Simulation summary

compound  system  theory  density of states within about 0.2 eV of the Fermi level [states/eV per atom]  spin polarisation near the Fermi level [%]  largest spin moment on one atom [μB]
ErTiGe  (001) film, about 8 Å thick, with Gd for the outermost Er  DFT (r2SCAN)  0.519  69.75  6.862